First-principles data

crystal & symmetry & system & observed & method & remark & result \\
\hline
SnSi$_{7}$ & I$\bar{4}$2m, tetragonal & at 4 GPa & - & PBEsol & - & lowest optical phonon at the zone centre (negative if imaginary) 89.79 cm⁻¹; mean lattice thermal conductivity at 300 K 31.48 W/(m K); lattice thermal conductivity across the c axis at 300 K 33.66 W/(m K); lattice thermal conductivity along the c axis at 300 K 27.12 W/(m K); mean lattice thermal conductivity at 300 K with a single isotope of each element 33.68 W/(m K) \\
chalcopyrite AgAlSe$_{2}$ & - & -2% uniaxial strain along [100] & unstrained AgAlSe2 (chalcopyrite, I-42d): refractive index = 2.47 & PBEsol & doubtful & mean electronic relative permittivity 7.403; long-wavelength refractive index (mean over directions) 2.721 \\
Hf$_{3}$Se$_{2}$ & I4/mmm, tetragonal & +0.5% uniaxial strain along [110] & - & rVV10 & - & volume 22.1 Å³/atom \\
Zr2AgZn & P4/mmm & - & - & AM05 & - & density of states within about 0.2 eV of the Fermi level 0.958 states/eV per atom; mean Fermi velocity 3.580 10⁵ m/s \\